Crystal; Space group; Case; Functional; Remark; log10 permeability in atoms/(m·s) at 100 °C; log10 permeability in atoms/(m·s) at 400 °C; log10 permeability in atoms/(m·s) at 800 °C
TaC; Fm-3m; P(i) diffusion, P replacing C at rest, the C atom kicked out, gas reference P2 at 1 bar, dilute, no compounds formed; r2SCAN + harmonic transition-state theory; "not checked against measurements; the small cell strains the interstitial, raising its energy; the small cell strains the saddle, raising its energy; reaching this path from the most stable site may cost more"; -104.1; -49.9; -24.8
Ni2Al3; P-3m1; Cl migration by the interstitial mechanism, in the fastest direction, within the (001) plane, under 1 bar each of HCl and H2, as if the solution stayed dilute and no compound formed; PBEsol + harmonic transition-state theory on rescaled r2SCAN geometries and vibrations; "not checked against measurements; the lowest interstitial has a host atom off its site, which may take a high barrier to reach; in the undisturbed crystal it would dissolve less, bind to vacancies much more strongly and perhaps move faster; one hop wasn't confirmed by a DFT saddle, so a barrier may be higher; reaching this path from the most stable site may cost more"; -29.7; -8.6; 1.2